Formula, Symmetry, Case, Functional, Lowest ω_opt(Γ) (< 0 if imaginary) [1/cm]
orthorhombic NiGe, -, "+2% strain along the [001] axis, no transverse cell relaxation", PET-OMAD-S (machine-learned potential), 97.49
MgBeSe2, Cm, -, PET-OMat-S (machine-learned potential), 61.78